Computed values

[HSEsol] tetragonal ordered TiMnCoSn0.5Ge0.5 [P-4m2, tetragonal] (remark: doubtful: it includes the strain energy of another functional's geometry): ΔH_mix relative to TiMnCoGe (F-43m) and TiMnCoSn (F-43m) = 21.45 meV/atom